Computed values

MACE-MPA-0+D3(BJ) (machine-learned potential) gives orthorhombic LuAuOS in Cmme, #67 an E_form of -2.07 eV/atom.